Calculated properties

| Compound | Symmetry | System | Theory | Energy of a vacancy of the most electronegative element [eV] | Change of the net moment by a vacancy [μB] |
|---|---|---|---|---|---|
| K3MgH5 | P4/mmm | neutral H vacancy | r²SCAN | 1.10 | 1 |